First-principles data

[GGA-PBEsol] FeB-type LaCu: DOS near E_F (about ±0.2 eV) = 0.723 states/eV per atom, Voigt–Reuss–Hill shear modulus = 14.64 GPa, aggregate Young's modulus Y (VRH) = 40.31 GPa, ν_VRH = 0.377, aggregate compressional wave velocity V_P = 3.218 km/s, transverse elastic wave velocity in the polycrystal = 1.430 km/s